Y on Al's site next to Zr on Al's site in wurtzite AlN (space group P63mc) (in its lowest form at each charge) was studied in DD-r2SCAN (remark: its two charges lie on unlike sites or axes; not checked against measurements), where its transition level above valence band (0/-1) equals 5.47 eV, its pressure coefficient of the transition level's height above the valence band (0/-1) equals 8 meV/GPa and its pressure coefficient of the transition level's depth below the conduction band (0/-1) equals 36 meV/GPa. Within DLPNO-CCSD(T)/CBS//B3LYP-D4 plus ωB97M-V/SMD solvation, the silicon nitride wet-etch step in which H2O cleaves the Si-N bond of the model cluster SiF₃-NHSiH₃ in aqueous solution (extra explicit H2O: 2, medium: pure water, mechanism: associative) (remark: this method missed its lab check) is found to have a Gibbs energy of the third intermediate relative to the separated reactants (adduct, 25 °C) of 30.1 kJ/mol, a Gibbs energy of the fourth transition state relative to the separated reactants (H transfer, 25 °C) of 37.8 kJ/mol, a Gibbs energy of the fourth intermediate relative to the separated reactants (adduct, 25 °C) of -12.9 kJ/mol and a Gibbs energy of the product complex relative to the separated reactants (25 °C) of -36.6 kJ/mol. The reaction NH3(g) → NH2* + H* (dissociative adsorption) at two bonded surface atoms (bare C and bare C) on otherwise hydrogen-terminated diamond(110) (1.07 nm² surface cell) was studied in r2SCAN+rVV10, where its N-C distance at the transition state (a bond that the reaction forms) equals 1.83 Å, its H-C distance at the transition state (a bond that the reaction forms) equals 2.08 Å, its N-H distance at the transition state (a bond that the reaction breaks) equals 1.04 Å and its lower bound on the transition state's imaginary frequency equals 360 cm-1. Within HSE06, the Cl-decorated V_O near the interface of SiO₂ on Si₀.₇₅Ge₀.₂₅(001) strained to match Si (z = 0.3 Å into Si₀.₇₅Ge₀.₂₅, with z = 0 at interface 1) (remark: one site in one model; this method missed its lab check) is found to have an isotropic Si-29 hyperfine coupling of the atom with the most spin (charge state 0) of -420.8 MHz. Within ωB97M-V//ωB97X-D3(BJ), the gas-phase ligand exchange Ti(CH3)3F + Al(CH3)3 → Ti(CH3)4 + Al(CH3)2F (remark: not checked against measurements) is found to have a reaction enthalpy at 298 K of 31.3 kJ/mol, a Gibbs energy of reaction at 100 °C and 1 bar of 30.9 kJ/mol, a Gibbs energy of reaction at 200 °C and 1 bar of 30.6 kJ/mol, a Gibbs energy of reaction at 300 °C and 1 bar of 30.3 kJ/mol and a Gibbs energy of reaction at 400 °C and 1 bar of 30.0 kJ/mol. Within harmonic transition-state theory on RPBE//rev-vdW-DF2, SiH₂Cl₂* → SiHCl₂* + H*, Ni/Si-terminated NiSi(111), 0.6 iPr-dad nm⁻² precoverage (1.54 nm² cell, iPr-dad: 1,4-diisopropyl-1,4-diazabutadiene) (remark: the reactant is unbound in this method, so this means little) is found to have a log10 of the forward rate constant in s⁻¹ (200 °C) of 6.5, a log10 of the forward rate constant in s⁻¹ (300 °C) of 7.4 and a log10 of the forward rate constant in s⁻¹ (400 °C) of 8.0. Within r2SCAN with half a core hole, an O atom (neighbours Zn at 1.89 Å (which has 4 O), In at 2.06 Å (6 O), In at 2.09 Å (6 O)) in amorphous InZnO_x (In/Zn = 1/2) (quenched sample no. 5, free of defects, convolved with a 1 eV broadening function, energies calibrated on the observed peak of ZnO) (remark: such values missed their lab check; a learned potential made the glass) is found to have an onset of the O K-edge absorption (where the cross-section reaches 0.25 Mb) of 531.22 eV, a centroid of the O K-edge absorption (over 528 to 548 eV) of 538.89 eV, a peak energy of the O K-edge absorption (1st of 3 peaks) of 532.9 eV, a peak energy of the O K-edge absorption (2nd of 3 peaks) of 539.1 eV and a peak energy of the O K-edge absorption (3rd of 3 peaks) of 545.3 eV. H at a vacancy trap on the N sublattice of Ta₄N₃ (space group No. 139) (symmetry-distinct N site of lowest energy, H–Ta coordination number 6, vacancy creation included, H₂ gas and elemental N as reservoirs) was studied in PBEsol on rescaled r2SCAN geometries (remark: not checked against measurements; a site further from the vacancy may bind it more), where its solution energy (without zero-point energy) equals 1.73 eV and its solution energy (with zero-point energy from r2SCAN) equals 1.78 eV.